CuYPbS3 (space group Cmcm, orthorhombic)
functional: HSE06
computed bandgap energy: 2.48 eV